According to r2SCAN meta-GGA, Rh₄O₃ in Pmmm (remark: the magnetic order is undecided) has a net spin moment of 0.01 μB/atom.
At the r2SCAN+rVV10 level, BiSc₂Se₅ in C2/c shows a net spin moment of 0.00 μB/atom.
At the r2SCAN meta-GGA level, NaIF₆ in Fm3̄m shows a net spin moment of 0.00 μB/atom.
According to r2SCAN+rVV10, K₅Ti₆Te₁₂ in Cm (remark: the magnetic order is undecided) has a net spin moment of 0.22 μB/atom.
According to r2SCAN meta-GGA, Fe₂WO₆ in R3m has a net spin moment of 0.00 μB/atom.
According to r2SCAN meta-GGA, TaZn in Pnma has a net spin moment of 0.00 μB/atom.
According to DFT (PBEsol), Ti2VCN2 in Immm has a net spin moment of 0.00 μB/atom.
According to r2SCAN+U, LiCr2Re2F15 in P6322 has a net spin moment of 0.00 μB/atom.
According to r2SCAN+rVV10, cubic Laves phase HfCr₂ has a net spin moment of 0.00 μB/atom.
According to r2SCAN+rVV10, Au2MoO4(CO2) in P42/nnm has a net spin moment of 0.00 μB/atom.
At the r2SCAN meta-GGA level, VWNi₂ in Cmmm shows a net spin moment of 0.00 μB/atom.
According to r2SCAN+U+rVV10, Bi₂NiO₅ in C2/c has a net spin moment of 0.00 μB/atom.
According to r2SCAN+rVV10, GdIBr in P6₃mc has a net spin moment of 0.00 μB/atom.
According to r2SCAN meta-GGA, Zr3MoN5 in Pnma has a net spin moment of 0.00 μB/atom.
At the r2SCAN meta-GGA level, Cd₃AsI₃ in R3m shows a net spin moment of 0.00 μB/atom.
According to r2SCAN+U, Li2FeIn2O5 in Cm (remark: the magnetic order is undecided) has a net spin moment of 0.00 μB/atom.